First-principles data

At the r2SCAN meta-GGA level, CaGe(SO4)3 (R3c) shows a NN S–O separation of 1.43 angstrom, a NN Ge–O separation of 1.89 angstrom and a NN Ca–O separation of 2.27 angstrom.

At the r2SCAN meta-GGA level, ScZr2P2 (P4/mbm) shows a NN Zr–P separation of 2.69 angstrom and a NN Sc–P separation of 2.73 angstrom.

According to r2SCAN meta-GGA, Rb2TiTeO6 (R3) has a NN Te–O separation of 1.93 angstrom, a NN Ti–O separation of 1.96 angstrom and a NN Rb–O separation of 2.68 angstrom.

At the r2SCAN meta-GGA level, HfMn12 (C2) shows a nearest-neighbour Mn–Mn distance of 2.46 angstrom and a NN Hf–Mn separation of 2.95 angstrom.

At the r2SCAN meta-GGA level, Nb5Ge (Cmmm) shows a nearest-neighbour Nb–Nb distance of 2.79 angstrom and a NN Nb–Ge separation of 2.81 angstrom.

At the r²SCAN+U level, K2Ni3F8 (C2/m) shows a NN Ni–F separation of 1.99 angstrom and a NN K–F separation of 2.53 angstrom.

According to r2SCAN meta-GGA, BaMnGa3 (Pm-3m) has a NN Mn–Ga separation of 2.41 angstrom and a NN Ba–Ga separation of 3.41 angstrom.

At the r2SCAN meta-GGA level, CaAu6Zn (P4/mmm) shows a NN Au–Zn separation of 2.64 angstrom, a nearest-neighbour Au–Au distance of 2.65 angstrom and a NN Ca–Au separation of 3.10 angstrom.